[Pd(OH)$_{3}$(H$_{2}$O)]⁻(aq), square-planar geometry, singlet state / B3LYP-D4/C-PCM with 12 explicit outer waters / Pd–O(H) bond length (avg.) 2.024 angstrom / average palladium–water bond length 2.097 angstrom / average number of hydrogen bonds donated to outer-sphere water molecules 4.3 / average number of hydrogen bonds accepted from outer-sphere water molecules 6.3
wurtzite AlN [P63mc], Hf on Al's site, charge +1, no free-carrier scattering, 1e20 defects/cm³ / PBEsol (partly with r²SCAN force constants) + T-matrix and Boltzmann transport (remark: the same calculation in r2SCAN missed its lab check on dopants that give free carriers; the defect's scattering is probably a little low) / average rate of phonon scattering by defects at 2 THz 13 ns⁻¹ / average rate of phonon scattering by defects at 3 THz 410 ns⁻¹ / average rate of phonon scattering by defects at 4 THz 330 ns⁻¹ / average rate of phonon scattering by defects at 6 THz 84 ns⁻¹ / average rate of phonon scattering by defects at 8 THz 85 ns⁻¹ / average rate of phonon scattering by defects at 12 THz 71 ns⁻¹
C [Fd$\bar{3}$m], $\mathrm{Mo_{i}}$ / DFT-HSE06 (remark: a lower state may be missing; this method missed its lab check) / maximum stable charge state, q$_{max}$ 1 e / lowest stable charge state q -1 e
InCl$_{3}$ on the (101) face of low-cristobalite SiO$_{2}$ bearing 4.9 single silanol groups per nm², intact molecule, surface coverage 0.61 nm^-2 / r²SCAN+rVV10 / Q$_{Bader}$(adsorbate), net -0.04 e / adsorbate-induced shift of the vacuum level 0.39 eV
bare Mo(110), reaction MoCl5 → MoCl4* + Cl* at a full inhibitor layer of acetic acid (bound by AcOH → C2H3O* + O* + ½ H2; 3.9 per nm²), 1.54 nm² cell, gas at 10 Pa / transition-state theory on optB88-vdW//r²SCAN+rVV10 (remark: not checked against measurements; from a constrained structure, not a true saddle; with estimated vibrations) / base-10 logarithm of the reverse rate coefficient in s⁻¹ at 400 °C 7.5 / log10 of the reactive sticking probability at 400 °C 0.0
bare TiN(100) versus amorphous Si3N4 with 4.3 NH2 and 4.3 NH per nm², initial uptake of tricarbonyl(trimethylenemethane)ruthenium after the inhibitor ethanol (100 Pa; a layer with a one-molecule gap in each cell wherever it stays), precursor at 10 Pa / transition-state theory on rev-vdW-DF2//r²SCAN+rVV10 (no better than guessing on published processes) (remark: this method missed its lab check on sticking probabilities; first steps on ideal surfaces, not a film's selectivity; one patch of a glass that a learned potential made; the limits are for a further step that takes 1 s or no time; the slab has a lower form; this approach missed its lab check on selectivity; uptake on Si3N4 is rough; uptake on TiN(100) may be too low) / lower limit of log10 of the uptake rate on TiN(100) over that on Si$_{3}$N$_{4}$ at 150 °C -23.2 / lower limit of log10 of the uptake rate on TiN(100) over that on Si$_{3}$N$_{4}$ at 250 °C -21.3 / lower limit of log10 of the uptake rate on TiN(100) over that on Si$_{3}$N$_{4}$ at 350 °C -19.9 / upper estimate of the log10 relative uptake rate, TiN (100) versus Si$_{3}$N$_{4}$, at 150 °C -9.1 / upper estimate of the log10 relative uptake rate, TiN (100) versus Si$_{3}$N$_{4}$, at 250 °C -6.4 / upper estimate of the log10 relative uptake rate, TiN (100) versus Si$_{3}$N$_{4}$, at 350 °C -5.7
gaseous Fe(nacnac)3, nacnac: N,N'-dimethyl-2,4-pentanediiminato / PBE0-D3(BJ) (remark: a ground state's spin is unsure) / minimum Fe-N distance from the central atom to a ligand 1.954 angstrom / longest Fe–N coordination distance at the Fe center 2.047 angstrom / IAO charge on the central Fe 1.19 e / net Bader charge on the Fe center 1.47 e
β-Si$_{3}$N$_{4}$(0001) surface terminated with 6.0 NH$_{2}$ and 6.0 NH per nm², band of the symmetric N-H stretch of hydrogen-bonded NH2 bonded to N (one mode per cell) at the reacting site after the step N-MoF5* + N2H4 → N-MoF4(NHNH2)* + HF (earlier: MoF6 binds at N-H and loses F as HF; one surface proton had also moved), slab model with a cell area of 1.5 nm² / r²SCAN+rVV10 (remark: such values missed their lab check in r2SCAN+rVV10; the product may have lower forms; rough for a hydrogen-bonded group) / fundamental frequency in the Morse oscillator model 3231 1/cm